DFT results

## amorphous-phase InGaZnO4, O atom (bonded to 1 In, 1 Ga and 1 Zn; 2.95 Å from the defect) at an O vacancy holding one H (charge +1; as H on metal; the missing O was bonded to 1 In, 1 Ga and 2 Zn; nearest metals Ga at 1.9 Å, Zn at 2.3 Å, Zn at 2.4 Å, In at 2.5 Å and Zn at 3.2 Å)
r2SCAN results
remark: not checked against measurements; a learned potential made the glass; without the cell's charged background, about 0.2 eV higher per unit of positive charge; with the core hole its sign may differ
O 1s XPS binding energy shift (initial-state approximation) referenced to the mean of all O sites in the defect-free film: 0.06 eV
initial-state O 1s core-level binding energy shift relative to the same atom in the defect-free structure: 0.07 eV

## non-crystalline In–Ga–Zn oxide with [In]:[Ga]:[Zn] = 2:1:1, O atom (bonded to 2 In and 1 Ga; to 3 In and 1 Ga without the defect; 3.34 Å from the defect) at an O vacancy (charge 0; the missing O was bonded to 4 In; nearest metals In at 1.9 Å, In at 2.2 Å, In at 2.6 Å, In at 2.7 Å and Zn at 3.2 Å)
r2SCAN results
remark: not checked against measurements; a learned potential made the glass; with the core hole its sign may differ
O 1s XPS binding energy shift (initial-state approximation) referenced to the mean of all O sites in the defect-free film: 0.04 eV
initial-state O 1s core-level binding energy shift relative to the same atom in the defect-free structure: -0.23 eV

## amorphous In-Ga-Zn oxide (In:Ga:Zn = 4:2:3), O atom (bonded to 1 In and 2 Ga; 3.75 Å from the defect) at an O vacancy holding one H (charge +1; as H on metal; the missing O was bonded to 3 In; nearest metals In at 2.0 Å, In at 2.2 Å, In at 2.2 Å, Ga at 3.0 Å and Zn at 3.1 Å)
r2SCAN results
remark: not checked against measurements; a learned potential made the glass; without the cell's charged background, about 0.2 eV higher per unit of positive charge; with the core hole its sign may differ
O 1s XPS binding energy shift (initial-state approximation) referenced to the mean of all O sites in the defect-free film: 0.36 eV
initial-state O 1s core-level binding energy shift relative to the same atom in the defect-free structure: 0.15 eV

## non-crystalline In–Ga–Zn oxide with [In]:[Ga]:[Zn] = 5:1:6, O atom (bonded to 2 In and 1 Zn; 2.47 Å from the defect) at an O vacancy holding two H (charge +2; as one H on metal and a hydroxyl; the missing O was bonded to 3 In; nearest metals In at 2.0 Å, In at 2.3 Å, In at 2.6 Å, In at 2.9 Å and In at 3.3 Å)
r2SCAN results
remark: not checked against measurements; a learned potential made the glass; without the cell's charged background, about 0.2 eV higher per unit of positive charge; with the core hole its sign may differ
O 1s XPS binding energy shift (initial-state approximation) referenced to the mean of all O sites in the defect-free film: -0.23 eV
initial-state O 1s core-level binding energy shift relative to the same atom in the defect-free structure: 0.24 eV

## non-crystalline In–Ga–Zn oxide with [In]:[Ga]:[Zn] = 3:1:1, O atom (bonded to 1 In and 2 Ga; 3.20 Å from the defect) at an O vacancy holding two H (charge +2; as one H on metal and a hydroxyl; the missing O was bonded to 3 In and 1 Ga; nearest metals Ga at 1.7 Å, In at 2.3 Å, In at 2.6 Å, In at 2.9 Å and In at 3.3 Å)
r2SCAN results
remark: not checked against measurements; a learned potential made the glass; without the cell's charged background, about 0.2 eV higher per unit of positive charge; with the core hole its sign may differ
O 1s XPS binding energy shift (initial-state approximation) referenced to the mean of all O sites in the defect-free film: 0.19 eV
initial-state O 1s core-level binding energy shift relative to the same atom in the defect-free structure: 0.00 eV